LDA predicts that ZrTi3N4O2 (Amm2) has an alloy formation enthalpy from the I4/mmm parent compounds Zr$_2$N$_2$O and Ti$_2$N$_2$O of 24.07 meV per atom.